- V3Cr3Ge2 (R32): r2SCAN meta-GGA near-Fermi-level density of states (DOS, window half-width ≈ 0.2 eV) 0.472 states/eV per atom
- monoclinic Ni2PdPt2Fe2 (C2/m), +0.5% strain applied along the [001] axis: GGA-PBEsol near-Fermi-level density of states (DOS, window half-width ≈ 0.2 eV) 0.912 states/eV per atom, spin polarization near E_F -49.99 %, highest spin moment of any atom 2.851 μ_B, total energy per atom referenced to zero strain 0.171 meV/atom, stress along the uniaxial loading direction (positive for tension) 0.939 GPa
- cubic AlMnLa2Se6 (Fm-3m): AM05 near-Fermi-level density of states (DOS, window half-width ≈ 0.2 eV) 0.209 states/eV per atom, spin polarization near E_F 75.76 %, highest spin moment of any atom 3.507 μ_B
- NiCo2Cu2Al (Imm2), on the lattice of IrCo2Cu2Al: GGA-PBEsol near-Fermi-level density of states (DOS, window half-width ≈ 0.2 eV) 0.901 states/eV per atom, spin polarization near E_F -52.71 %, highest spin moment of any atom 1.528 μ_B
- V2CrMo (P4/mmm): GGA-PBEsol near-Fermi-level density of states (DOS, window half-width ≈ 0.2 eV) 0.820 states/eV per atom, mean Fermi velocity ⟨v_F⟩ 5.232 10⁵ m/s, Hill shear modulus 73.00 GPa, E_Hill 198.7 GPa, elastic constant C11 331.0 GPa, elastic constant C12 228.5 GPa
- monoclinic Nb2PtS6 (C2/m), pressure: 2 GPa: GFN1-xTB (tight binding) (remark: doubtful: it relaxed to a cell whose proportions differ from the given one's by over 8%) near-Fermi-level density of states (DOS, window half-width ≈ 0.2 eV) 0.315 states/eV per atom
- trigonal MoGeO2 (P3m1): rev-vdW-DF2 near-Fermi-level density of states (DOS, window half-width ≈ 0.2 eV) 0.370 states/eV per atom, mean Fermi velocity ⟨v_F⟩ 5.590 10⁵ m/s
- tetragonal PtPdSi2 (P4mm), +0.5% strain applied along the [100] axis: revTPSS near-Fermi-level density of states (DOS, window half-width ≈ 0.2 eV) 0.207 states/eV per atom, mean Fermi velocity ⟨v_F⟩ 6.933 10⁵ m/s
- ZrSnSSe3 (Cm): DFT-LDA near-Fermi-level density of states (DOS, window half-width ≈ 0.2 eV) 0.250 states/eV per atom
- ZrNi2Si2 (I4/mmm), +2% biaxial strain in the (100) plane: DFT-LDA near-Fermi-level density of states (DOS, window half-width ≈ 0.2 eV) 0.616 states/eV per atom
- orthorhombic CuFeNb3 (Fmmm): GGA-PBEsol near-Fermi-level density of states (DOS, window half-width ≈ 0.2 eV) 1.202 states/eV per atom
- tetragonal AlSnMg6 (P4/mmm), constrained to the Mg6GaAl lattice: r2SCAN meta-GGA near-Fermi-level density of states (DOS, window half-width ≈ 0.2 eV) 0.381 states/eV per atom, Hill shear modulus 31.09 GPa, E_Hill 79.51 GPa, elastic constant C11 101.1 GPa, elastic constant C12 38.88 GPa, elastic constant C13 38.59 GPa
- tetragonal PbMnSr (P4/nmm), constrained to the SrMnGe lattice: HSE06 hybrid DFT near-Fermi-level density of states (DOS, window half-width ≈ 0.2 eV) 0.453 states/eV per atom, spin polarization near E_F -32.62 %, highest spin moment of any atom 4.147 μ_B
- Nb2Cr3Mo (R-3m): HSE06 hybrid DFT near-Fermi-level density of states (DOS, window half-width ≈ 0.2 eV) 0.576 states/eV per atom
- orthorhombic Al5PtCoTa (Pmm2), constrained to the TaCoNiAl5 lattice: r²SCAN+rVV10 near-Fermi-level density of states (DOS, window half-width ≈ 0.2 eV) 0.350 states/eV per atom
- orthorhombic Ni4CoPd2 (Imm2), constrained to the Fe2CoNi4 lattice: HSE06 hybrid DFT near-Fermi-level density of states (DOS, window half-width ≈ 0.2 eV) 0.324 states/eV per atom, spin polarization near E_F -32.45 %, highest spin moment of any atom 2.190 μ_B